crystal & system & theory & remark & O 1s core-level binding energy (CLBE, from the surface's pre-adsorption vacuum level, aligned to one measured peak) [eV] & oxygen 1s core-electron binding energy shift (ΔCEBE) from the same level in the substrate [eV] & initial-state part of BE(O 1s) − BE(substrate O 1s) [eV] & final-state contribution to the O 1s core-level shift relative to the substrate peak [eV] \\
\hline
hydroxylated monoclinic HfO$_{2}$(001) surface (7.6 bridging OH/nm²) & surface O atom (bonded to 2 Hf, and to C of the adsorbate; accepting an H bond from O; 0.1 Å below the adsorbate-free surface's top heavy atom) beside intact adsorbed hexafluoroacetylacetone (enol), coverage 0.95 per nm² & r2SCAN ΔSCF on r2SCAN+rVV10 geometries & its lab check passed, but had no case like this; at best metastable, as a reacted form is lower & 537.06 & 1.76 & 1.14 & 0.62 \\
SiO$_{2}$(101) (α-cristobalite, single SiOH: 4.9 nm⁻²) & surface O atom (bonded to Si, and to Al of the adsorbate; 0.3 Å below the adsorbate-free surface's top heavy atom) beside the adsorbed product of the step O-AlEt2* + O3 → O-AlEt(OOOEt)* (earlier: AlEt3 monomer binds at O-H and loses Et as C2H6), coverage 0.61 per nm² & r2SCAN ΔSCF on r2SCAN+rVV10 geometries & its lab check passed, but had no case like this; the product may have lower forms & 536.71 & -1.26 & -1.12 & -0.14 \\